{"formula": "slab model of the orthorhombic Pca21 Hf0.5Zr0.5O2 (001) surface (free-standing, 8 cation layers)", "case": "polar axis along c, alternating Hf and Zr planes, 2 H2O adsorbed on each surface and 1 H⁺ transferred from the positive to the negative surface per 26 Å² cell", "xc": "r2SCAN+rVV10", "remark": "not checked against measurements", "mean cation–anion bond length in cation layer 1 (numbered from the positively polarized face) [Å]": 2.137, "mean cation–anion bond length in cation layer 2 (numbered from the positively polarized face) [Å]": 2.141, "mean cation–anion bond length in cation layer 3 (numbered from the positively polarized face) [Å]": 2.141, "mean cation–anion bond length in cation layer 4 (numbered from the positively polarized face) [Å]": 2.140, "mean cation–anion bond length in cation layer 5 (numbered from the positively polarized face) [Å]": 2.140, "mean cation–anion bond length in cation layer 6 (numbered from the positively polarized face) [Å]": 2.139}
{"formula": "free-standing ZrO2 slab (parent phase: monoclinic P21/c, orientation: (001), cation layers: 6)", "case": "H2O coverage of 4 per 27 Å² on each side", "xc": "r2SCAN+rVV10", "remark": "not checked against measurements", "average bond length in cation layer 1 from the surface (averaged over both surfaces) [Å]": 2.143, "average bond length in cation layer 2 from the surface (averaged over both surfaces) [Å]": 2.142, "average bond length in cation layer 3 from the surface (averaged over both surfaces) [Å]": 2.143}